Calculated properties

## SrCaLa2Ag2Te6 (Pm, No. 6)
r²SCAN results
transverse speed of sound in a polycrystal: 1.833 km/s
elastic Debye temperature: 189.7 K

## InGa3P3As (Pm, No. 6)
GGA-PBEsol results
transverse speed of sound in a polycrystal: 3.053 km/s
elastic Debye temperature: 360.8 K

## Sr3Zn3Si2Ge (R32, No. 155)
r²SCAN results
transverse speed of sound in a polycrystal: 2.980 km/s
elastic Debye temperature: 338.8 K

## PdFeCu3Ni2 (P1, No. 1)
MACE-MPA-0 (machine-learned potential) results
transverse speed of sound in a polycrystal: 2.576 km/s
elastic Debye temperature: 372.8 K